DFT results

crystal & symmetry & case & functional & remark & result & measured \\
\hline
AgZnGaSe3 & Cm, no. 8 & - & HSE06 & - & calculated band gap 1.07 eV & - \\
TaRu5 & Cmmm & - & r2SCAN & - & energy of formation -0.10 eV/atom & - \\
TeOF2 & Pca21, no. 29 & - & SevenNet-0+D3(BJ) (machine-learned potential) & - & lowest optical phonon at the zone centre (negative if imaginary) 38.65 cm⁻¹ & - \\
BaCoPtP2 & I-4m2, no. 119 & - & PBEsol & - & elastic constant C13 63.99 GPa; elastic constant C33 120.7 GPa; elastic constant C44 43.60 GPa; largest spin moment on one atom 0.760 μB; Poisson's ratio (Hill average) 0.285; longitudinal speed of sound in a polycrystal 4.257 km/s & - \\
scandium monosilicide (ScSi) & Cmcm, no. 63 & keeping the YSi lattice & r2SCAN & - & density of states within about 0.2 eV of the Fermi level 0.567 states/eV per atom; mean Fermi velocity 4.019 10⁵ m/s & - \\
Zr3PtCu2Al3 & P-62m, no. 189 & - & rMS-RPBEl & - & density of states within about 0.2 eV of the Fermi level 0.497 states/eV per atom & - \\
GdFe2 & F-43m & - & HSE06 & - & net moment 1.34 μB/atom & GdFe2 (C15 Laves phase, Fd-3m): saturation moment per atom 1.18 μB \\
K2OsO2Br4 & I4/mmm, no. 139 & - & MS0 & - & volume 27.9 Å³/atom & - \\
WPt2Ni & I-4m2, no. 119 & - & r2SCAN+SOC & - & density of states within about 0.2 eV of the Fermi level 0.614 states/eV per atom; mean Fermi velocity 4.035 10⁵ m/s & - \\
Sr2Sc2O5 & C2/m, no. 12 & - & GW (G0W0@r2SCAN) & - & calculated smallest direct gap 5.402 eV & - \\
Ga4P3Sb & Amm2 & on the lattice of In4P3Sb & optPBE-vdW & without LO-TO splitting & top optical phonon 253 cm-1 & - \\
TiGa2Al & I4/mmm, no. 139 & - & HSE06 & - & calculated band gap 0.00 eV & - \\